dissociation of adsorbed C<sub>2</sub>H<sub>2</sub> into 2 adsorbed CH on the Si-terminated tetragonal WSi<sub>2</sub>(112) surface was studied in optB88-vdW//rev-vdW-DF2 (remark: the same calculation in rev-vdW-DF2 missed its lab check; the surface itself rearranges), where its activation barrier relative to the adsorbed reactant equals 0.95 eV and its E<sub>TS</sub> − E(gas-phase reactant) equals -1.22 eV. Within transition-state theory on optB88-vdW//r2SCAN+rVV10, the reaction O-H* + Hf(NMe2)4 → O-Hf(NMe2)3* + HNMe2 (Hf(NMe2)4 = tetrakis(dimethylamido)hafnium) at a full inhibitor layer of butanethiol (bound by BuSH → C4H9S* + H*; 0.7 per nm²) on dried amorphous SiO2, with strained, exposed Si and 1.4 free OH per nm² (1.45 nm² cell, gas at 10 Pa) (remark: not checked against measurements; from a constrained structure, not a true saddle; one patch of a glass that a learned potential made; the slab has a lower form; with estimated vibrations) is found to have an Arrhenius activation energy referenced to the adsorbed state at 250 °C of 0.96 eV, a base-10 logarithm of the unimolecular rate constant from the adsorbed state in s⁻¹ at 250 °C of 3.9, a base-10 logarithm of the reverse rate coefficient in s⁻¹ at 250 °C of 1.6 and a log10 of the reaction probability at 250 °C of -0.9. H at an interstitial site in amorphous Ga-Zn oxide (Ga:Zn = 1:2 at. ratio) (Fermi level at the conduction band minimum, against ½H2) was studied in HISS (remark: a learned potential made the glass; not checked against measurements), where its site-to-site variation (standard deviation) of ΔH<sub>f</sub> for the defect with charge +1 equals 0.27 eV and its standard deviation of E<sub>form</sub> across sites for q = -1 (only the hydride included at q = -1) equals 0.31 eV. Within r2SCAN with semicore states, an O atom (bonded to 2 Ga and 1 Zn at 1.87 to 1.97 Å) in InGaZnO<sub>4</sub> (amorphous, low density, 5.53 g/cm³) (defect-free, quenched sample 3) (remark: such values missed their lab check; a learned potential made the glass) is found to have a C_Q (e²qQ/h) of ¹⁷O of 4.84 MHz. Within scalar-relativistic LDA, an isolated system of one neutral hydrogen atom and one neutral calcium atom (lowest electronic state found, relative to the separate atoms) (remark: not checked against measurements) is found to have an interaction potential at an internuclear distance of 0.05 Å of 4120.3 eV, an interaction potential at an internuclear distance of 0.07 Å of 2638.1 eV, an interaction potential at an internuclear distance of 0.1 Å of 1579.6 eV, an interaction potential at an internuclear distance of 0.125 Å of 1120.1 eV, an interaction potential at an internuclear distance of 0.15 Å of 836.4 eV and an interaction potential at an internuclear distance of 0.2 Å of 518.6 eV. Within r2SCAN meta-GGA, the Σ7 (321)[-111] symmetric tilt grain boundary in CsCl-type RhAl is found to have a largest cavity radius, center to nearest nucleus of 2.08 Å. pristine Si-terminated (110) surface of CrB-type ScSi (cut with its top layer 0.60 Å above the next (Si) layer, primitive surface cell) was studied in r2SCAN meta-GGA (remark: not checked against measurements), where its interband reflection fraction for electrons equals 0.04. Within r2SCAN+rVV10//rev-vdW-DF2, CCCHCO on the (110) surface of tungsten (remark: the same calculation in rev-vdW-DF2 missed its lab check) is found to have a ΔE<sub>form</sub> with CH<sub>4</sub>, H<sub>2</sub>O and H<sub>2</sub> gases as the energy reference of 3.41 eV. A Pt interstitial defect in diamond cubic elemental silicon [No. 227] (charge +1, spin 1/2, about C2h symmetry, nucleus: Si with 4 Si at 2.32 to 2.58 Å and 1 Pt at 2.39 Å, with the most spin, mean of 2 alike) was studied in HSE06 hybrid DFT (remark: probably depends on the cell's size; the isotropic part lacks core polarization), where its Fermi-contact hyperfine coupling a for silicon-29 equals -14.7 MHz and its anisotropic ²⁹Si hyperfine constant b (A∥ = a + 2b) equals -14.8 MHz. Within ωB97M-V//ωB97X-D3(BJ), the gas-phase ion-pair formation e⁻ + RhCp(CO)(SMe2) → RhCp(SMe2)⁻ + CO⁺ + e⁻ (remark: not checked against measurements) is found to have a reaction threshold energy from thermochemistry at 0 K of 15.74 eV. Within dielectric-dependent range-separated hybrid r2SCAN, C_S in a puckered GeS single layer without substrate (remark: the defect holds the carrier little better than the perfect sheet does; an unsure charge correction; such values missed their lab check) is found to have an ε(2+/+) − E<sub>v</sub> of -0.28 eV, an E<sub>c</sub> − ε(2+/+) of 3.74 eV and a charge-state transition energy E(+2/+1) on the absolute vacuum scale of -6.42 eV. Within harmonic transition-state theory on RPBE//rev-vdW-DF2, the reaction Ru(C2H5)Cp(CO)2* + O* → Ru(CH3CH)Cp(CO)2* + OH* on Ru(10-15) is found to have a log10 of the forward rate constant in s⁻¹ at 200 °C, per site at unit coverages of -7.4, a log10 of the forward rate constant in s⁻¹ at 300 °C, per site at unit coverages of -3.8, a log10 of the forward rate constant in s⁻¹ at 400 °C, per site at unit coverages of -1.2 and a common logarithm of the rate constant of the back reaction in s⁻¹ per site, at 300 °C and unit coverages of -6.5. Within HSE06 (partly with r2SCAN force constants) + T-matrix and Boltzmann transport, H on O's site in wurtzite ZnO [P63mc] (charge +1, no free-carrier scattering, 1e20 defects/cm³) (remark: the same calculation in r2SCAN missed its lab check on dopants that give free carriers; the defect's scattering is probably a little low; the longest shear waves are probably too slow; rough, as an atom is too loosely held to be harmonic) is found to have an average phonon-defect scattering rate at 0.5 THz of 0.11 ns⁻¹ and an average phonon-defect scattering rate at 1 THz of 49 ns⁻¹. Within r2SCAN+rVV10, the reaction O(g) → O(surface) on H-terminated Si<sub>0.5</sub>Ge<sub>0.5</sub>(100)-(2×1) (one H per dimer atom) after adsorption of 13.1 O atoms/nm² (1.23 nm² cell) (remark: this method missed its lab check on metals; a rebuilt layer, which a real surface needn't reach; one random arrangement of the alloy) is found to have a ΔE<sub>r</sub> averaged over coverage from 0 to this value of -6.70 eV. Within r2SCAN+rVV10 on rev-vdW-DF2 geometries, an ordered monolayer of the sulfonic acid C12H26O3S (R-SO3H → RSO3* + H*, R = dodecyl, H* on a surface anion) on bare (001)-oriented monoclinic WO<sub>3</sub> surface (3.69 molecules per nm², 2 per cell) (remark: not checked against measurements; protons moved, so the layer isn't quite the equation's product) is found to have a ΔE<sub>rxn</sub> per molecule (vs uncoated surface + gas, negative if favourable) of -2.38 eV. the gas-phase reaction MoOF4 + cyclo[CH2SiH2CH2SiH2] → MoO(CH2SiH2CH2SiH2F)F3 (second reactant: a molecular model of a carbosilane ring of two Si; surface modeled: a low-k organosilicate) was studied in transition-state theory with Eckart tunneling on ωB97M-V//ωB97X-D3(BJ) (ωB97X-V for some structures) (remark: not checked against measurements), where its log10 of the reaction efficiency k/k<sub>coll</sub> at 100 °C in the high-pressure limit equals -17.3, its log10 of the reaction efficiency k/k<sub>coll</sub> at 200 °C in the high-pressure limit equals -14.7, its log10 of the reaction efficiency k/k<sub>coll</sub> at 300 °C in the high-pressure limit equals -13.0 and its log10 of the reaction efficiency k/k<sub>coll</sub> at 400 °C in the high-pressure limit equals -11.8. the gas-phase reaction IrH(PF3)4 → IrH(PF3)3 + PF3 was studied in CCSD(T)//PBE0-D3(BJ) (remark: not checked against measurements), where its bond-breaking enthalpy at 298 K equals 161.0 kJ/mol. A vanadium substitutional on W in 2H-tungsten(IV) selenide (with the pure elements as reservoirs) was studied in HSE06 hybrid DFT (remark: not converged with the cell's size; a hybrid suits this metal reservoir poorly; not checked against measurements), where its E<sub>f</sub>(q = 0, E<sub>F</sub> = E<sub>VBM</sub>) equals -0.36 eV. Within HISS, Si on Hf's site in monoclinic HfO2 [P21/c] (net spin 1 μB at charge +1 and 0 μB at charge 0) (remark: such values missed their lab check) is found to have a free-to-bound emission linewidth at 0 K (electron capture in charge state +1) of 0.63 eV. Within transition-state theory on HSE06-D3(BJ)//r2SCAN+rVV10, the reaction Cl* + H* → HCl(g) (recombinative desorption) at the two atoms of one dimer (Ge-Cl and Ge-H) on otherwise clean Ge(001)-2×1 with an in-plane strain of +1.5% (2.64 nm² cell) (remark: r2SCAN+rVV10 missed its lab check on barriers; the products lie above the transition state) is found to have a log10 of the rate constant in s⁻¹ at 300 °C of -0.7, a log10 of the rate constant in s⁻¹ at 400 °C of 1.4 and a log10 of the rate constant in s⁻¹ at 500 °C of 2.9. the gas-phase ion-pair formation e⁻ + n-C5H12 → nBu⁺ (rearranged) + CH3⁻ + e⁻ (parent molecule: pentane) was studied in CCSD(T)//ωB97X-D3(BJ) (remark: not checked against measurements), where its reaction threshold energy from thermochemistry at 0 K equals 10.84 eV. a protonic defect (H⁺ bound to N) at the 180° domain wall parallel to (10-10) in wurtzite AlN (the zigzag inversion boundary IDB*, charge +1, one defect per 185 Å² of wall, wall moving held flat) was studied in PBEsol on r2SCAN+rVV10 geometries (remark: not checked against measurements; the path didn't fully converge; uncorrected for its images' field, which can attract the wall), where its activation energy for the domain wall to step through the defect (easier direction) equals 4.636 eV, its energy barrier for the DW to step through the point defect, hard direction of motion equals 5.340 eV, its overall barrier to wall passage through the defect, lower-barrier direction equals 6.146 eV and its largest overall uphill energy for the domain wall to get past the defect, harder of the two directions equals 6.220 eV. Within r2SCAN+rVV10, the band of the scissor of NH2 bonded to Mo and Si (one mode per cell) at the reacting site after the step Mo(CO)6 → Mo(CO)5* + CO on β-Si3N4(0001) with 6.0 NH2 and 6.0 NH per nm² (1.5 nm² cell) (remark: not checked against measurements; the product may have lower forms) is found to have an IR band intensity per simulation cell (electric field along the surface normal) of 0.9 km/mol. Within PBE0-D3(BJ)//ωB97X-D3(BJ), the product complex of the gas-phase reaction H2O + Si(OH)3(Si(OH)3) → SiH(OH)3 + Si(OH)4 (singlet; second reactant: a molecular model of an oxygen vacancy, which is an Si-Si bond; surface modeled: silica) (remark: not checked against measurements) is found to have a ΔH(298 K) relative to separated reactants of -167.4 kJ/mol. Sc-doped wurtzite GaN with Sc on 29.2% of cation sites (stress-free, one quasi-random Ga34Sc14N48 cell, single domain) was studied in r2SCAN meta-GGA (remark: not checked against measurements), where its piezoelectric coefficient e<sub>33</sub> equals 1.48 C/m², its piezoelectric coefficient e<sub>31</sub> equals -0.50 C/m², its piezoelectric coefficient e<sub>15</sub> equals -0.25 C/m² and its e<sub>31</sub>,eff of a substrate-clamped thin film equals -1.18 C/m². Within r2SCAN+rVV10//rev-vdW-DF2, AlH on the (111) surface of iridium (remark: the same calculation in rev-vdW-DF2 missed its lab check) is found to have a formation energy with respect to solid Al and gas-phase H<sub>2</sub> of -1.85 eV. [VO<sub>2</sub>(H<sub>2</sub>PO<sub>4</sub>)(H<sub>2</sub>O)<sub>3</sub>] in aqueous solution (distorted octahedral, singlet, ligand bound by 1 phosphoryl O, protonated at phosphoryl O ×2; ligand, in any protonation state: phosphate) was studied in ωB97M-V/SMD//B3LYP-D4 with no outer waters, where its IAO-derived charge on the vanadium atom equals 1.40 e, its Σq_IAO over the H<sub>2</sub>PO<sub>4</sub> ligand equals -0.59 e, its mean IAO charge per oxido ligand equals -0.58 e, its IAO charge per coordinated H2O (avg.) equals 0.12 e and its IAO partial charge of the most positively charged hydrogen atom equals 0.448 e. Within scalar-relativistic r2SCAN, an isolated system of one neutral nitrogen atom and one neutral nickel atom (lowest electronic state found, positive if the Ni end is positive) is found to have a dipole at 0.4 Å internuclear separation of -1.15 D, a dipole at 0.45 Å internuclear separation of 0.02 D, a dipole at 0.5 Å internuclear separation of -0.35 D, a dipole at 0.6 Å internuclear separation of -0.99 D, a dipole at 0.7 Å internuclear separation of -1.16 D and a dipole at 0.8 Å internuclear separation of -1.04 D. TS3 (GeCl<sub>2</sub>(OH)-OGeH<sub>3</sub> + HF, Ge–O cleavage path, GeO<sub>2</sub> cluster model, aq.) (3 further explicit waters, etchant at 1 mol/L, associative path; at this point: Ge-O breaks) was studied in ωB97M-V/SMD//B3LYP-D4 (remark: the vibrations don't confirm a saddle), where its IAO partial charge of the central Ge equals 1.49 e and its intrinsic atomic orbital (IAO) charge of the departing oxygen equals -0.85 e. Within r2SCAN+rVV10, one Cl2 molecule in F-doped silicon oxide (SiOF) with 7 at.% F (amorphous Si<sub>36</sub>F<sub>8</sub>O<sub>68</sub> model) (at one cell's bottleneck, in a ring of 11 Si and 11 O atoms, centred 2.14 Å from the nearest atom of the undisturbed glass, closest contact Cl to O 2.73 Å) (remark: the glass is a bond-switching model) is found to have a distance covered in the barrier-crossing hop of 3.7 Å, a largest shift in position of a glass atom from before to after the hop of 0.7 Å, an E<sub>TS</sub> − E(shallower site) for that single hop at coarser settings of 0.14 eV and an energy barrier for that single jump from its lower-energy side at coarser settings of 0.93 eV. gas-phase LaCl<sub>3</sub>⁺ production via e⁻ + LaCl<sub>3</sub>(PH<sub>3</sub>) → LaCl<sub>3</sub>⁺ + PH<sub>3</sub> + 2e⁻ was studied in PBE0-D3(BJ)//ωB97X-D3(BJ) (remark: not checked against measurements), where its reaction threshold energy from thermochemistry at 0 K equals 10.64 eV. anatase-type TiO<sub>2</sub> with Ti-site co-doping by 2 Sc and 1 Mo per 8 formula units (lowest arrangement found, stress-free, space group Cm, the ideal anatase cell's axes a ≤ b) was studied in DFT (PBEsol) (remark: the same calculation in r2SCAN+rVV10 missed its lab check; the cell is polar, so this may be a frozen ferroelectric's response), where its a-axis soft-mode frequency equals 33 cm-1, its wavenumber of the soft transverse optical phonon polarised along b equals 53 cm-1, its frequency of the c-polarised soft phonon equals 305 cm-1, its soft-mode fraction of the ionic dielectric constant along a equals 0.70, its ratio of the soft-mode dielectric strength to the ionic permittivity along b equals 0.27 and its soft-mode fraction of the ionic dielectric tensor component ε<sub>ion</sub>,cc equals 0.26.